Calculated properties

Task: estimate the r2SCAN result for HfZr₃CN₃ (Pm3̄m, no. 221).
Answer: N(E) within ~0.2 eV of E_F 0.277 states/eV per atom